DFT results

crystal	case	functional	remark	result
non-crystalline SiO₂ with 4.1 surface OH groups per square nanometer	reaction O-H* + MoO2Cl2 → O-MoO2Cl* + HCl at a full inhibitor layer of pyridine (bound by pyridine → pyridine*; 2.1 per nm²), less one molecule per cell,, 1.45 nm² supercell, gas pressure 10 Pa	transition-state theory on ωB97M-V//r²SCAN+rVV10	not checked against measurements; one patch of a glass that a learned potential made; the slab has a lower form; with estimated vibrations	log10 of the net rate per site in s⁻¹ at 250 °C, for this reaction in the absence of competing ones 0.2; log10 of the net rate per site in s⁻¹ at 400 °C, for this reaction in the absence of competing ones 0.1; log10 of the net rate per site in s⁻¹ at 550 °C, for this reaction in the absence of competing ones 0.1
non-crystalline Al₂O₃ with 7.2 surface OH groups per square nanometer	reaction [C6H4N3]* + Mo(CO)6 → [C6H4N3]Mo(CO)5* + CO at a full inhibitor layer of benzotriazole (bound by benzotriazole + OH* → C6H4N3* + H2O; 3.6 per nm²), less one molecule per cell,, 1.11 nm² supercell, gas pressure 10 Pa	transition-state theory on ωB97M-V//r²SCAN+rVV10	not checked against measurements; an unconfirmed saddle; one patch of a glass that a learned potential made; the slab has a lower form; with estimated vibrations	log10 of the net rate per site in s⁻¹ at 150 °C, for this reaction in the absence of competing ones -8.0; log10 of the net rate per site in s⁻¹ at 250 °C, for this reaction in the absence of competing ones -6.5; log10 of the net rate per site in s⁻¹ at 350 °C, for this reaction in the absence of competing ones -5.5
β-Si3N4(0001) with 6.0 OH and 6.0 NH per nm²	reaction O-H* + HfCpCl3 → O-Hf(C5H5)Cl2* + HCl (HfCpCl3 = trichloro(cyclopentadienyl)hafnium), 1.50 nm² cell, gas at 10 Pa	transition-state theory on r²SCAN+rVV10	this method missed its lab check on sticking probabilities; includes a surface proton's move; the slab has a lower form	log10 of the net rate per site in s⁻¹ at 150 °C, for this reaction in the absence of competing ones -0.5; log10 of the net rate per site in s⁻¹ at 250 °C, for this reaction in the absence of competing ones -0.7; log10 of the net rate per site in s⁻¹ at 350 °C, for this reaction in the absence of competing ones -0.9; log10 of the net rate per site in s⁻¹ at 450 °C, for this reaction in the absence of competing ones -1.0
non-crystalline HfO₂ with 6.7 surface OH groups per square nanometer	reaction [C4H10O3P]H* + Hf(NEtMe)4 → [C4H10O3P]Hf(NEtMe)3* + HNEtMe (Hf(NEtMe)4 = tetrakis(ethylmethylamido)hafnium) at a full inhibitor layer of butylphosphonic acid (bound by BuPO3H2 + OH* → PC4H10O3* + H2O; 3.3 per nm²), 1.19 nm² supercell, gas pressure 10 Pa	transition-state theory on r²SCAN+rVV10	not checked against measurements; from a constrained structure, not a true saddle; one patch of a glass that a learned potential made; with estimated vibrations	log10 of the net rate per site in s⁻¹ at 150 °C, for this reaction in the absence of competing ones -4.7; log10 of the net rate per site in s⁻¹ at 250 °C, for this reaction in the absence of competing ones -5.1; log10 of the net rate per site in s⁻¹ at 350 °C, for this reaction in the absence of competing ones -5.5
bare Ru(0001)	reaction HfCp(NMe2)3 → Hf(C5H5)(NMe2)2* + NMe2* (HfCp(NMe2)3 = (cyclopentadienyl)tris(dimethylamido)hafnium) at a full inhibitor layer of benzaldehyde (bound by benzaldehyde → C7H5O* + ½ H2; 2.5 per nm²), less one molecule per cell,, 1.57 nm² cell, gas at 10 Pa	transition-state theory on r²SCAN+rVV10	not checked against measurements; the product can fall back, so it assumes a further step that takes 1 s; with estimated vibrations	log10 of the net rate per site in s⁻¹ at 150 °C, for this reaction in the absence of competing ones -21.3; log10 of the net rate per site in s⁻¹ at 250 °C, for this reaction in the absence of competing ones -21.2; log10 of the net rate per site in s⁻¹ at 350 °C, for this reaction in the absence of competing ones -21.0
clean W(110)	reaction Ta(NtBu)(NMe2)3 → Ta(NtBu)(NMe2)2* + NMe2* (Ta(NtBu)(NMe2)3 = (tert-butylimido)tris(dimethylamido)tantalum) at a full inhibitor layer of (dimethylamino)trimethylsilane (bound by SiMe3(NMe2) → SiC5H14N* + ½ H2; 2.0 per nm²), less one molecule per cell,, 1.48 nm² supercell, gas pressure 10 Pa	transition-state theory on rev-vdW-DF2//r²SCAN+rVV10	not checked against measurements; the product can fall back, so it assumes a further step that takes 1 s; with estimated vibrations	log10 of the net rate per site in s⁻¹ at 150 °C, for this reaction in the absence of competing ones 0.0; log10 of the net rate per site in s⁻¹ at 250 °C, for this reaction in the absence of competing ones -3.0; log10 of the net rate per site in s⁻¹ at 350 °C, for this reaction in the absence of competing ones -5.6